With r2SCAN, we obtain for an In atom (neighbours O at 2.04, 2.07, 2.19, 2.19 and 2.30 Å; nearest metal In at 3.01 Å; 3.29 Å from the defect) at an O vacancy (charge +2; the missing O was bonded to 3 In; nearest metals In at 2.3 Å, In at 2.4 Å, In at 3.3 Å, In at 3.4 Å and In at 4.0 Å) in amorphous In2O3 (remark: such values missed their lab check, which had only other elements; a learned potential made the glass; includes a lasting rearrangement of the glass) a ¹¹⁵In nuclear quadrupole coupling constant (C_Q) of 288 MHz and an EFG tensor asymmetry of 0.83.
Calculations on the removal of one surface atom as SiCl2(g) on OH-terminated Si(111) (one OH per top Si) with 2.6 OH per nm² replaced by Cl (1.15 nm² cell) with RPBE//r²SCAN+rVV10 (remark: not checked against measurements; an upper bound) yield a removal energy of the most easily removed site found, with surface species providing any ligands of 4.26 eV.
Calculations on Cl diffusion along the coincidence interface of Rh(111) with TiN(001) (matched at 16:11 surface cells, rotated by 4.3°, TiN strained by 2.4% and -0.8%) with PBEsol (remark: the same calculation in r2SCAN missed its lab check; an idealized interface) yield a Q along [-101] (formation + migration) of 2.20 eV, a Q along [1-21] (formation + migration) of 2.20 eV, an activation energy in the easiest direction minus the bulk value of -0.97 eV and an E_a,gb(min) − E_a,bulk + ΔE_seg of -2.70 eV.
Calculations on a C atom (bonded to O and Mo; C-O 1.21 Å, C-Mo 1.95 Å; one of 2 alike) of intact adsorbed Mo(CO)6 on bare AlN(10-10) (coverage 1.08 per nm²) with r²SCAN on r²SCAN+rVV10 geometries (remark: a bond of the surface opens) yield a ground-state partial charge on C from Bader analysis of 0.66 e, a Bader atomic charge q(C) in the core-hole final state, hole charge counted of 0.08 e, a core-hole-induced increase in the adsorbate's Bader electron count (overestimates CT) of 0.31 and a peak-to-peak variation of the initial-state carbon 1s shift among like atoms of 0.06 eV.